Simulation summary

boundary diffusion of the substitutional-Cr/Al-site-vacancy pair along the Σ3 (111) symmetric tilt boundary with [1-10] tilt axis in CsCl-type IrAl by RPBE (remark: not checked against measurements) => defect segregation energy, E_seg, from the IrAl bulk to the boundary (negative for attraction) 1.36 eV